DFT results

We ran LAK on r2SCAN geometries on an O atom (bonded to 3 In and 1 Ga; 3.32 Å from the defect) at an O vacancy (charge +2; the missing O was bonded to 2 In and 1 Zn; nearest metals In at 2.2 Å, In at 2.4 Å, Zn at 2.6 Å, Zn at 3.7 Å and Zn at 3.7 Å) in InGaZnO4 in a low-density amorphous state at 5.53 g/cm³ (remark: such values missed their lab check; a learned potential made the glass) and found that its ¹⁷O quadrupole coupling constant (C_Q) is -2.90 MHz.